First-principles data

RPBE on rescaled r2SCAN geometries run on Al (space group No. 225), cleavage fracture on a (111) plane decorated with Rh_Al substitutional defects, Γ_Rh = 3.63 nm⁻² (1 per 4 primitive 2D cells), cell charge q = 0, cleaved between atomic planes spaced by 2.30 Å (remark: the same calculation in r2SCAN missed its lab check) finished: segregation energy per Rh atom from the bulk to the relaxed fracture surface (negative for an embrittler) = 0.10 eV, relative change in relaxed work of separation with respect to the pure crystal = 3.8 %